Q: What does DFT-LDA give for a Sn-for-vanadium substitution in trirutile VTa2O6 (1 in 4) (remark: not the ground state; doubtful: it includes the strain energy of another functional's geometry)?
A: The substitution energy is 3.02 eV.

Q: What does r2SCAN meta-GGA give for Zn6Hg4Cd2Te9Se3 (space group Fmm2)?
A: The volume is 30.2 Å³ per atom.

Q: What does r2SCAN meta-GGA give for a Ti-for-Zr substitution in FeMnZrP2 (space group I-4m2) (1 in 5)?
A: The lattice constant a is 3.767 Å, the lattice constant c is 8.978 Å, the mean distance from the doped site to its 16 nearest neighbours is 2.906 Å and the change in volume per atom is -0.993 %.

Task: estimate the DFT-LDA result for the (110) surface of Al3Sc2La (space group P4/mmm) (12.2 Å film).
Answer: work function 3.63 eV

Task: estimate the HSEsol result for the (110) surface of MgSc2Fe (space group P4/mmm) (4.4 Å film).
Answer: work function 3.33 eV

Q: What does HSE06 hybrid DFT give for the (0001) surface of IrSr6Ba8 (space group R-3) (14.1 Å film) (remark: doubtful: it includes the strain energy of another functional's geometry)?
A: The surface energy is 0.28 J/m².

Task: estimate the rMS-RPBEl result for ThNa2K2O4 (space group C2/m).
Answer: mean electron mass 0.62 electron masses

Task: estimate the r2SCAN meta-GGA result for a Re-for-Si substitution in wurtz-stannite Cu2MgSiSe4 (1 in 4).
Answer: lattice constant a 7.981 Å, lattice constant b 6.794 Å, lattice constant c 6.532 Å, mean distance from the doped site to its 4 nearest neighbours 2.387 Å and change in volume per atom 0.779 %

Task: estimate the r2SCAN meta-GGA result for a neutral Fe-on-Zr antisite defect in FeZr (space group Pm-3m) (32-atom cell, Zr-rich) (remark: doubtful: the cells may be in different spin or electronic states, so their differences needn't come from the stated change).
Answer: defect formation energy -0.15 eV

Q: What does r2SCAN meta-GGA give for the (10-10) surface of ZnCuBa2 (space group P6_3/mmc) (11.6 Å film)?
A: The surface energy is 0.59 J/m².

Task: estimate the r2SCAN+SOC result for TaCoSi (space group Pnma).
Answer: density of states within about 0.4 eV of the Fermi level 0.394 states/eV per atom

Q: What does SevenNet-0 (machine-learned potential) give for a neutral Rh-on-Sc antisite (14-fold site) in Sc6RhTe2 (space group P31m) (27-atom cell, from the pure elements)?
A: The defect formation energy is -0.46 eV.

Task: estimate the r2SCAN meta-GGA result for SnCuAg2Te4 (space group I-42m).
Answer: bulk modulus 47 GPa

Q: What does HSEsol give for Co substituting for In in PtIn2 (space group Fm-3m) (1 in 16)?
A: The density of states within about 0.4 eV of the Fermi level is 0.334 states/eV per atom, the spin polarisation near the Fermi level is 0.80 %, the net spin moment of the cell is 2.363 μB and the largest spin moment on one atom is 2.226 μB.

Q: What does HSEsol give for the (10-10) surface of Hf2Mn3Ga (space group P63/mmc) (8.5 Å film)?
A: The density of states within about 0.2 eV of the Fermi level is 0.465 states/eV per atom, the spin polarisation near the Fermi level is -15.73 % and the largest spin moment on one atom is 4.309 μB.

Q: What does HSE06 hybrid DFT give for SnSb3 (space group R-3m)?
A: The density of states within about 0.2 eV of the Fermi level is 0.255 states/eV per atom.